Computed values

r2SCAN with a full core hole run on low-density a-InGaZnO4 (ρ = 5.53 g/cm³), O atom (neighbours Ga at 1.96 Å (which has 4 O), In at 2.21 Å (5 O), In at 2.21 Å (5 O), In at 2.23 Å (6 O)), defect-free, melt-quenched sample 8, broadened by 1 eV, energy scale aligned to the experimental peak of ZnO (remark: such values missed their lab check; a learned potential made the glass) finished: O K-edge absorption threshold (taken at a cross-section of 0.25 Mb) = 531.97 eV, centre of gravity of the oxygen K-edge X-ray absorption spectrum over 528–548 eV = 538.41 eV, photon energy of the 1st of 3 absorption maxima at the oxygen K edge = 533.8 eV, O K-edge XAS peak position (peak 2 of 3) = 537.1 eV, hν at O K-edge XAS peak 3 of 3 = 546.7 eV